{"formula": "TiTaPtZn", "sg": "P4mm", "xc": "DFT (r2SCAN)", "density of electronic states g(E) within roughly 0.2 eV on either side of the Fermi level [states/eV per atom]": 0.888, "⟨vF⟩ [10⁵ m/s]": 3.815}
{"formula": "Ni2SO", "sg": "P4/mmm", "xc": "PW91", "remark": "doubtful", "density of electronic states g(E) within roughly 0.2 eV on either side of the Fermi level [states/eV per atom]": 0.874, "⟨vF⟩ [10⁵ m/s]": 4.538}
{"formula": "NbScSi2", "sg": "Pmc21, no. 26", "case": "(001) biaxial strain, ε∥ = -1.5%, ε⊥ = 0", "xc": "PW91", "density of electronic states g(E) within roughly 0.2 eV on either side of the Fermi level [states/eV per atom]": 0.257}
{"formula": "Co6MoTa", "sg": "P-6m2, no. 187", "xc": "DFT (PBE)", "density of electronic states g(E) within roughly 0.2 eV on either side of the Fermi level [states/eV per atom]": 0.959}
{"formula": "TiW2ZrSi4", "sg": "Pmm2", "xc": "DFT (LDA)", "density of electronic states g(E) within roughly 0.2 eV on either side of the Fermi level [states/eV per atom]": 0.414}
{"formula": "Zr3Hf3C2N2", "sg": "Pm, no. 6", "case": "+0.8% isotropic strain within the (010) plane", "xc": "DFT (LDA)", "density of electronic states g(E) within roughly 0.2 eV on either side of the Fermi level [states/eV per atom]": 0.609, "E_strained − E_unstrained [meV per atom]": 2.327, "⟨σ∥⟩ (tension positive) [GPa]": 3.351}
{"formula": "CrNb2Hf2N5", "sg": "I4/mmm, no. 139", "case": "-1.2% isotropic strain within the (001) plane", "xc": "DFT (PBE)", "density of electronic states g(E) within roughly 0.2 eV on either side of the Fermi level [states/eV per atom]": 0.410, "spin polarisation near the Fermi level [%]": 15.99, "maximum spin magnetic moment on a single atom [Bohr magnetons]": 2.180}
{"formula": "tantalum diselenide (TaSe2)", "case": "2D sheet, uniaxial Δa/a0 = -0.75%, with a the shortest lattice vector", "xc": "DFT (PBE)", "density of electronic states g(E) within roughly 0.2 eV on either side of the Fermi level [states/eV per atom]": 0.807, "E_strained − E_unstrained [meV per atom]": 0.574, "2D uniaxial stress σ (positive in tension) [N/m]": -0.677}
{"formula": "CoNi3Sn4", "sg": "P2/m", "xc": "DFT (PBE)", "density of electronic states g(E) within roughly 0.2 eV on either side of the Fermi level [states/eV per atom]": 0.619}
{"formula": "MoNbAs4", "sg": "Cm, no. 8", "case": "uniaxial ε_[010] = +2.4%, ε⊥ = 0", "xc": "DFT (PBEsol)", "density of electronic states g(E) within roughly 0.2 eV on either side of the Fermi level [states/eV per atom]": 0.491, "E_strained − E_unstrained [meV per atom]": 6.501, "uniaxial stress (tension positive) [GPa]": 4.593}
{"formula": "TiWO4", "sg": "Cmmm, no. 65", "case": "-1% isotropic strain within the (100) plane", "xc": "DFT (PBEsol)", "density of electronic states g(E) within roughly 0.2 eV on either side of the Fermi level [states/eV per atom]": 0.575, "E_strained − E_unstrained [meV per atom]": 4.066, "⟨σ∥⟩ (tension positive) [GPa]": -6.223}
{"formula": "Hf3Nb4", "sg": "Fmm2", "xc": "DFT (LDA)", "density of electronic states g(E) within roughly 0.2 eV on either side of the Fermi level [states/eV per atom]": 1.532}